DFT results

dried amorphous SiO2, with strained, exposed Si and 1.4 free OH per nm², Si atom (in C3H9Si; bonded to 3 C, and to O of the surface) of reacted SiHMe3 (split into C3H9Si (on O) and H (on Si)), coverage 0.69 per nm²; r²SCAN on r²SCAN+rVV10 geometries (remark: one small patch, and a learned potential made the glass; the surface is metastable, as it has a lower form; other products may be lower); ground-state Bader charge of Si 2.90 e; Bader charge on core-ionised Si, counting the hole's positive charge 2.25 e; adsorbate's uptake of Bader electrons in response to core ionisation (overstates the charge transfer) 0.20
bare Si(100), with buckled dimers (p(2×2)), surface Si atom (bonded to 3 Si, and to Co of the adsorbate; 0.2 Å below the adsorbate-free surface's top heavy atom) beside intact adsorbed CoCp(CO)2, coverage 0.85 per nm²; r²SCAN on r²SCAN+rVV10 geometries (remark: partly dissociated, with a bond stretched by over 18%); ground-state Bader charge of Si 0.23 e; Bader charge on core-ionised Si, counting the hole's positive charge -1.12 e